r2SCAN run on non-crystalline In-Zn oxide of metal composition In:Zn = 5:1, In atom (bonded to 6 O; 3.13 Å from the defect) at an O vacancy (charge +2; the missing O was bonded to 4 In; nearest metals In at 2.1 Å, In at 2.4 Å, In at 2.6 Å, In at 3.1 Å and In at 3.1 Å) (remark: not checked against measurements; a learned potential made the glass; without the cell's charged background, about 0.2 eV higher per unit of positive charge; with the core hole its sign may differ) finished: initial-state In 1s binding-energy shift (relative to its element's mean in the defect-free film) = -0.22 eV, initial-state In 1s binding-energy shift (relative to the same atom without the defect) = -0.04 eV
r2SCAN run on Mo2C (Pbcn, orthorhombic), ζ-Fe2N-type, a shortest and b longest, slip plane (010), shear direction [001], other stresses zero (remark: not checked against measurements; approximate; only a few wavevectors were tested) finished: true stress at the first instability (an elastic one) = 19.6 GPa, engineering shear strain at the first instability = 20.1 %